Computed values

| formula | space group | measured | functional | remark | K/G | longitudinal sound velocity [km/s] | transverse speed of sound [km/s] | mean sound speed [km/s] | θ_Debye [K] | minimum phonon thermal conductivity [W m⁻¹ K⁻¹] |
|---|---|---|---|---|---|---|---|---|---|---|
| monoclinic Fe₂CoNi₈ | C2/m | - | r2SCAN meta-GGA | metallic, and in good metals electrons carry most of the heat | 2.13 | 6.20 | 3.33 | 3.72 | 501 | 1.5 |
| tetragonal PbMn(SO₄)₂ | P4₃2₁2 | - | r2SCAN+U | - | 2.42 | 4.83 | 2.49 | 2.79 | 351 | 0.98 |
| rhombohedral Mn(SO₄)₂ (manganese(IV) sulfate) | R3 | - | r2SCAN+U | - | 1.63 | 5.65 | 3.28 | 3.64 | 469 | 1.3 |
| rhombohedral Ag₃Sc₃TiS₈ | R3̄m | - | r2SCAN meta-GGA | - | 5.16 | 4.53 | 1.78 | 2.02 | 220 | 0.61 |
| monoclinic Ba₂In₂Al | C2/m | - | r2SCAN meta-GGA | metallic, and in good metals electrons carry most of the heat | 1.91 | 3.13 | 1.74 | 1.94 | 176 | 0.34 |
| Nb4MoRu | P4/mmm | - | r2SCAN meta-GGA | metallic, and in good metals electrons carry most of the heat | 2.77 | 5.88 | 2.90 | 3.26 | 378 | 0.99 |
| type-IV clathrate silicon | - | Si (Fd-3m): longitudinal speed of sound 8.47 km/s, transverse speed of sound 5.34 km/s, Debye temperature 649 K (0 K, from elastic constants) | r2SCAN meta-GGA | - | 1.60 | 8.48 | 4.95 | 5.49 | 573 | 1.3 |
| Ti3C2 | Fddd | - | r2SCAN meta-GGA | metallic, and in good metals electrons carry most of the heat | 1.37 | 8.86 | 5.39 | 5.95 | 771 | 2.1 |
| orthorhombic AgAu₅Zn₆ | Immm | - | r2SCAN meta-GGA | metallic, and in good metals electrons carry most of the heat | 5.69 | 3.46 | 1.31 | 1.48 | 177 | 0.54 |
| monoclinic FeRuO₄ | P2₁/c | - | r2SCAN+U | - | 2.19 | 7.67 | 4.09 | 4.57 | 621 | 1.8 |
| monoclinic CuPtWO₆ | Pc | - | r2SCAN meta-GGA | - | 2.93 | 5.76 | 2.79 | 3.13 | 421 | 1.3 |
| gadolinite-(Y) (Y₂Be₂FeSi₂O₁₀) | - | - | r2SCAN+U | - | 1.71 | 8.00 | 4.58 | 5.09 | 694 | 2.0 |